First-principles data

According to r2SCAN+rVV10, the reaction SiHCl2* → SiCl2* + H* (decomposition of an adsorbed fragment; the group's H moves to a surface Ge atom that is two bonds from its site) at the two atoms of one dimer (Ge-SiHCl2 and Ge-H) on otherwise clean Si(001)-2×1, with its top layer of Ge (2.36 nm² cell) (remark: a bare dimer is flat rather than buckled in some state; the reference surface relaxed to a lower form) has a d(H-Ge) of the new bond, product of 1.54 Å. At the ωB97M-V/SMD//B3LYP-D4 level, HF2⁻ attack in aqueous solution that breaks the Si–Si bond of SiH-Si below the dimer of a nine-atom Si(100) cluster passivated with hydrogen (3 further explicit waters, etchant at 1 mol/L, associative path) (remark: this method missed its lab check) shows a free energy of the pre-reaction complex with respect to the isolated reactants at 25 °C of 29.2 kJ/mol, a first transition-state Gibbs energy referenced to infinitely separated reactants (silicon–fluorine bond formation and 2 hydrogen transfers, 25 °C) of 68.2 kJ/mol, a Gibbs free energy of the intermediate (adduct) relative to the separated reactants at 25 °C of 60.2 kJ/mol, a relative Gibbs free energy of transition state 2 at 25 °C (Si–Si bond cleavage and H transfer, separated reactants taken as zero) of 103.2 kJ/mol and a G_rel of the product complex (25 °C, reference: infinitely separated reactants) of -58.0 kJ/mol. According to rev-vdW-DF2, (CH3)3CNH2 adsorbed on the Rh(111) surface with 1.9 preadsorbed EtCp ligands per nm² (1.57 nm² cell) has a d(N_ads–Rh_surf), shortest of 2.18 Å, a max. C-C bond length (adsorbate) of 1.54 Å and a r(C–N) within the adsorbate of 1.50 Å. According to ωB97M-V//ωB97X-D3(BJ), the gas-phase dissociation MoO2Cl2(thf)⁺ (in loosely held pieces) → MoO2Cl(thf) + Cl⁺ (thf: tetrahydrofuran) (remark: not checked against measurements) has a 0 K dissociation energy of 6.87 eV. At the rev-vdW-DF2 level, the reaction Si3H8* → SiH3SiHSiH3* + H* on Ni/Si-terminated NiSi(111) precovered with 8.6 CO per nm² (1.16 nm² cell) (remark: not checked against measurements; the surface itself rearranges; the layer rearranges into a higher form than its reference, and a lower one may exist) shows a reaction energy with each species adsorbed separately of 0.28 eV. At the r2SCAN+rVV10 level, a shorted capacitor of wurtzite Al0.67Sc0.33N (0001) between W(110) electrodes (8 cation planes thick, ordered alloy with zigzag chains of the rarer cation, bcc W strained to fit the film, abrupt single-domain model, with 1/3 N added for each outermost cation at its top interface, polarized toward the top interface, at the interface that the polarization points toward) (remark: not checked against measurements) shows a film–electrode spacing, measured from the outermost cations to the first electrode plane of 2.91 Å, a buckling Δz of the first electrode plane of 0.27 Å, a Bader charge per unit area of the electrode half nearer the interface of 1.28 e/nm², an average Bader charge of the film's outermost N atoms of -2.05 e and a height of the film's outermost N atom relative to its last cation plane of 1.74 Å. According to DFT-HSE06, a selenium substitutional on oxygen (SeO) in wurtzite zinc oxide (space group #186) (in its lowest form at each charge) (remark: one charge is only metastable; not checked against measurements) has a transition level ε(+2/+1) measured from the VBM of 0.37 eV, a linear pressure coefficient of ε(+2/+1) − E_VBM of -32 meV/GPa and a ∂(E_CBM − ε(+2/+1))/∂P of 48 meV/GPa. At the DFT-HSE06 level, wurtzite-structure GaN containing 25 at.% zinc and 25 at.% tin relative to total cations (stress-free, one quasi-random Ga24Zn12Sn12N48 cell, single domain) (remark: the same calculation in r2SCAN+rVV10 missed its lab check) shows a 33 component of the piezoelectric strain tensor d of 4.2 pm/V, a 31 component of the piezoelectric strain tensor d of -2.0 pm/V, a 15 component of the piezoelectric strain tensor d of -4.1 pm/V and an effective piezoelectric coefficient d33,f of a clamped film along c of 3.02 pm/V. According to rev-vdW-DF2, the surface reaction SiH2Cl2* → SiH2Cl* + Cl* on silicon-terminated tetragonal WSi2(112) precovered with 4.0 N(CH3)2/nm² (1.24 nm² cell) (remark: this method missed its lab check on clean surfaces' barriers; the barrier may be too high, as the path starts above the reactants' lowest state) has an intrinsic activation energy of the surface step, from the adsorbed reactant of 1.04 eV, a reverse activation barrier from the separately adsorbed products of 1.80 eV, an ETS relative to the gas-phase reactant of 0.72 eV and a coverage-induced shift of the transition-state energy from its clean-surface value, both relative to the gas phase of 0.62 eV. According to DFT-r2SCAN, a (10-10)-oriented surface of Ti2AlN (space group #194) (MAX-phase structure, 15.5 Å slab, relaxed in the 1×1 cell, a corrugated cut whose sides interlock by 0.86 Å, with Al outermost on both sides, for the Ti atom 0.79 Å below the outermost atom) has a vertical shift from the bulk lattice site (positive towards the vacuum) of -0.15 Å, a lateral atomic relaxation from the bulk-truncated position of 0.01 Å, a Bader effective charge Q of 1.18 e and a closest Ti-N contact of 2.031 Å. At the r2SCAN+rVV10 level, the band of the bend of OH bonded to Hf and Si (mixed with the Si-O stretch of OH bonded to Si; bend of OH bonded to Si; the higher in wavenumber of 2 such; 2 modes per cell) at the reacting site before the step Hf-O-H* + SiCl4 → Hf-O-SiCl3* + HCl (earlier: HfCl4 binds at O-H and loses Cl as HCl, then H2O replaces the grafted group's Cl with OH, releasing HCl (three times)) on low-cristobalite SiO2(101) (single-silanol coverage: 4.9 nm⁻²) (1.6 nm² cell) shows a proportion of the band due to the named motion of 36 %. According to RPBE ΔSCF on r2SCAN+rVV10 geometries, a surface Ru atom (bonded to 3 H and 9 Ru, and to Si of the adsorbate; 0.2 Å above the adsorbate-free surface's top heavy atom) beside intact adsorbed SiCl2 on Ru(0001) with one fcc-bound H atom per top-layer Ru atom (coverage 0.99 per nm²) (remark: its lab check passed, but had no case like this; a bond of the surface opens) has a binding energy of the Ru 3d5/2 photoemission line (zero at the Fermi level, calibrated using one measured line) of 280.01 eV and a ΔBE(Ru 3d5/2) vs. the substrate peak of 0.02 eV. According to LAK on r2SCAN geometries, an O atom (bonded to 3 In and 1 Zn; 3.89 Å from the defect) at an O vacancy holding one H (charge -1; as H on metal; the missing O was bonded to 3 In and 1 Zn; nearest metals In at 2.1 Å, In at 2.1 Å, Zn at 2.2 Å, In at 2.6 Å and Zn at 3.7 Å) in a-In–Ga–Zn–O with cation ratio In:Ga:Zn = 10:1:1 (remark: such values missed their lab check; a learned potential made the glass; it may ionize in a larger cell; metals trap two of the electrons, and in HSE06 such forms are almost never as stable as charge +1) has a ¹⁷O quadrupole coupling C_Q (eQV_zz/h) of 3.04 MHz. According to HISS, hydrogen interstitial near the heterointerface of an amorphous Al2O3 film on amorphous SiO2 (2.6 Å into the amorphous Al2O3 from interface 1, bonded to 1 O at charge +1, bonded to 2 Al at charge -1) (remark: one site in one model; a metastable level in HSE06; includes a wider rearrangement of the stack; the H stays a proton, with its electrons on the stack's own atoms; its depth differs with its charge; the same calculation in HSE06 missed its lab check) has an E(0/-1) − EV, with EV of amorphous Al2O3 of 3.03 eV. At the DFT-r2SCAN level, a pair of substitutional nickel (replacing copper) and interstitial carbon atoms in copper (space group #225) (108-site supercell, 4.03 Å apart, sharing 1 host neighbour, C beside 6 Cu) (remark: not checked against measurements; may not be converged with the k-mesh) shows an Eb (positive if bound) of -0.006 eV. According to optB88-vdW//rev-vdW-DF2, SiH3Cl on the Si-terminated tetragonal MoSi2(112) surface at an initial Cl coverage of 8.1 atoms/nm² (1.24 nm² cell) (remark: the same calculation in rev-vdW-DF2 missed its lab check on clean surfaces; the surface itself rearranges; the layer has a lower arrangement that the search missed; may include a further rebuilding of the surface) has an E_ads (negative if bound) of -0.45 eV and a ΔΔE_ads vs. clean surface (positive = weaker binding) of -0.05 eV. According to DFT-HSE06, a pair made of a boron substitutional on aluminum and a magnesium substitutional on aluminum (BAl–MgAl) in w-aluminum nitride (charge +1, spin 1, about Cs symmetry, nucleus: Al with 4 N at 1.87 to 1.91 Å, 6.03 Å from the atom with the most spin) (remark: the isotropic part lacks core polarization) has a ²⁷Al principal hyperfine constant Aii (smallest in magnitude) of -11.6 MHz, an intermediate-magnitude principal value of the ²⁷Al hyperfine tensor of -13.8 MHz and a largest-magnitude principal value of the ²⁷Al hyperfine tensor of -14.3 MHz. According to ωB97M-V/SMD//B3LYP-D4, the aqueous cleavage of the Si-O bond of Si(OH)3-OH by water (helped by acetic acid) (3 further explicit waters, etchant at 1 mol/L, associative path) (remark: this method missed its lab check) has a contribution of the gas-phase electronic energy to Δ‡G at T = 25 °C of 7.7 kJ/mol, an implicit solvation term in ΔG‡ (25 °C) of 14.6 kJ/mol, a vibrational zero-point term in the activation Gibbs energy at T = 25 °C of -2.0 kJ/mol, a thermal enthalpy component of the free energy barrier at 25 °C of -2.5 kJ/mol and a contribution of the entropy of activation to ΔG‡ at 25 °C (−TΔS‡) of 55.0 kJ/mol. According to DFT-r2SCAN, a single C atom inserted into amorphous Ti47N33O20 (in one cell, at the highest saddle of the easiest endless path, with nearby atoms N 1.89, Ti 2.02, N 2.04, Ti 2.08, Ti 2.16, Ti 2.22, Ti 2.58 Å away, without zero-point energy) (remark: not checked against measurements; an unconverged hop may be higher; for H in metallic glasses such barriers are mostly above the measured ones; a learned potential made the glass) has a permeation activation energy per atom relative to diamond of 3.86 eV. At the PBEsol ΔSCF on r2SCAN geometries level, F on C's site next to Ga on Si's site in 4H-SiC (space group P63mc) (4H polytype, charge 0, on the Si site with 4 C at 1.89 to 1.90 Å and the C site with 4 Si at 1.89 Å, atom: C with 3 Si at 1.85 to 1.87 Å and 1 Ga at 1.95 Å, 2.0 Å from the defect) (remark: such values missed their lab check) shows a C 1s core-level shift relative to the same site in the perfect crystal of -0.17 eV and a C 1s core-level binding energy shift relative to the average over C sites in the perfect crystal of -0.19 eV. According to r2SCAN molecular dynamics, one impact of a neutral 5 eV H atom on rearranged form of amorphous Si3N4 with NH2 and NH (incident along the normal, aimed at a point 0.1 Å from the highest Si atom, on a line that passes 0.60 Å from H 0.7 Å above the top and 0.66 Å from N at the top, slab at 0 K, depths below the host's highest atom, negative above it) (remark: one trajectory, not a mean; a learned potential made the glass) has a lattice kinetic energy of the slab at time 12 fs of 1.09 eV, a lattice kinetic energy of the slab at time 15.6 fs of 1.76 eV, a lattice kinetic energy of the slab at time 67.9 fs of 0.65 eV, a lattice kinetic energy of the slab at time 123.2 fs of 1.79 eV, a lattice kinetic energy of the slab at time 165.7 fs of 0.92 eV and a lattice kinetic energy of the slab at time 230 fs of 1.16 eV. According to rev-vdW-DF2//r2SCAN+rVV10, the etch step (*Ge)3GeCl + HCl(g) → (*Ge)2GeCl2 + *GeH (HCl breaking the Ge-Ge back bond) on slab of Ge(111) whose top-layer atoms are each capped with one H (1.25 nm² cell) (remark: not checked against measurements) has an initial-state adsorption energy Ead (negative for binding) of -0.23 eV and a relative energy of the product (separated reactants = 0) of 0.48 eV. At the r2SCAN on HSE06 geometries level, a pair made of a fluorine substitutional on oxygen and a nitrogen substitutional on oxygen (FO–NO) in ordered Hf0.5Zr0.5O2 (space group #7) (polar orthorhombic phase, Hf and Zr in alternate (001) planes, charge -1, spin 1/2, on the O site with 1 Hf and 2 Zr at a mean 2.11 Å and the O site with 2 Hf and 2 Zr at a mean 2.19 Å, about C1 symmetry, nucleus: O with 2 Zr at 2.01 to 2.20 Å and 1 Hf at 2.08 Å, 2.2 Å from the atom with the most spin) (remark: in a test radical the isotropic part was over 25% off the all-electron value) shows a ¹⁷O isotropic hyperfine coupling constant of -8.99 MHz and a ¹⁷O dipolar hyperfine coupling T (A∥ = a_iso + 2T) of -3.48 MHz. At the r2SCAN+rVV10 level, a single Cu adatom on Au(100) shows an exchange-reaction energy with a surface atom of 0.050 eV.